formula, space group, system, method, remark, result
GeSi5, "Pmma, orthorhombic", -, AM05, -, hole mass (harmonic mean over directions) 0.199 m_e
Ge3Si5, Cm, "+3% uniaxial strain along [100], other dimensions held", LDA, doubtful: the gap is so narrow that the bands may be inverted, hole mass (harmonic mean over directions) 0.162 m_e
Pb2ZrTiO6, "P4/mmm, tetragonal", started as P4/mmm, rSCAN, -, hole mass (harmonic mean over directions) 0.471 m_e
alpha-LiFeO2-type LiInO2, -, -, PBEsol+D3(BJ), doubtful, hole mass (harmonic mean over directions) 1.292 m_e
Mo2SeS3, "P3m1, trigonal", "+1.6% biaxial strain in the (0001) plane, other dimensions held", rev-vdW-DF2, -, "hole mass (harmonic mean over directions) 0.785 m_e; energy relative to the unstrained cell 7.034 meV/atom; mean in-plane stress, positive in tension 3.936 GPa"
GaAlAs2, "Cm, monoclinic", -1% biaxial strain in the (001) plane, r2SCAN, -, "hole mass (harmonic mean over directions) 0.254 m_e; energy relative to the unstrained cell 2.154 meV/atom; mean in-plane stress, positive in tension -1.480 GPa"
Sr2PbSnO6, Fm-3m, -, r2SCAN, doubtful, hole mass (harmonic mean over directions) 1.089 m_e
ZrSnSSe3, "P3m1, trigonal", +1.2% biaxial strain in the (0001) plane, PBEsol, -, hole mass (harmonic mean over directions) 0.610 m_e
AgCl, "P63mc, hexagonal", -, GFN1-xTB (tight binding), -, hole mass (harmonic mean over directions) 1.706 m_e
InAl6Sb5As2, "Imm2, orthorhombic", -, optB88-vdW, -, hole mass (harmonic mean over directions) 0.170 m_e
Ge3Si3N8, "C2, monoclinic", -0.5% uniaxial strain along [100], PBEsol+D3(BJ), doubtful, hole mass (harmonic mean over directions) 1.380 m_e
SbB2N3, Cm, -, PBE, doubtful, hole mass (harmonic mean over directions) 1.356 m_e